optB88-vdW predicts that Ru2O2IBr3 [#1] (on the lattice of Nb2O2IBr3) has an electronic DOS in a window of about ±0.2 eV centered on the Fermi energy of 0.526 states/eV per atom.

r2SCAN meta-GGA gives LaAu2Zn2 [I4/mmm] (+0.5% uniaxial strain along [001]) an electronic DOS in a window of about ±0.2 eV centered on the Fermi energy of 0.567 states/eV per atom.

rVV10 predicts that TiSnS2Se2 [#164] (at 6 GPa) has an electronic DOS in a window of about ±0.2 eV centered on the Fermi energy of 0.192 states/eV per atom.

DFT (PBEsol) gives TiNbSiC [#186] an electronic DOS in a window of about ±0.2 eV centered on the Fermi energy of 0.408 states/eV per atom, an isotropic shear modulus μ (Hill approximation) of 101.0 GPa, a polycrystalline Young's modulus (Hill) of 259.3 GPa, a C11 of 282.9 GPa, a C12 of 147.7 GPa and a C13 of 148.5 GPa.

HISS predicts that CaPtSiGe2 [#107] has an electronic DOS in a window of about ±0.2 eV centered on the Fermi energy of 0.243 states/eV per atom.

HSE06 hybrid DFT predicts that TiNbRu2 [P4/mmm] has an electronic DOS in a window of about ±0.2 eV centered on the Fermi energy of 0.533 states/eV per atom, an average Fermi velocity of 4.839 10⁵ m/s, an isotropic shear modulus μ (Hill approximation) of 108.7 GPa, a polycrystalline Young's modulus (Hill) of 285.5 GPa, a C11 of 389.6 GPa and a C12 of 197.0 GPa.

r²SCAN+SOC predicts that BaSr3Zn2 [P4mm] (+1% uniaxial strain along [001]) has an electronic DOS in a window of about ±0.2 eV centered on the Fermi energy of 0.821 states/eV per atom, a strain energy per atom of 0.402 meV atom⁻¹ and a σ (uniaxial, tension positive) of 0.305 GPa.

AM05 predicts that Mg4RhPd [P4/mmm] has an electronic DOS in a window of about ±0.2 eV centered on the Fermi energy of 0.356 states/eV per atom.

r²SCAN+D3(BJ)-ATM gives Ti2RhSi2 [#127] an electronic DOS in a window of about ±0.2 eV centered on the Fermi energy of 0.493 states/eV per atom.

HSE06 hybrid DFT predicts that PrAuSn [#186] (on the lattice of PrAuGe) has an electronic DOS in a window of about ±0.2 eV centered on the Fermi energy of 0.132 states/eV per atom, a near-E_F spin polarization of 63.82 % and a largest atomic spin magnetic moment of 1.996 μB.

r2SCAN meta-GGA predicts that AgCu2SbTe4 [#121] (at 2 GPa) has an electronic DOS in a window of about ±0.2 eV centered on the Fermi energy of 0.143 states/eV per atom.

GAM predicts that YAu2Si2 [#139] has an electronic DOS in a window of about ±0.2 eV centered on the Fermi energy of 0.211 states/eV per atom.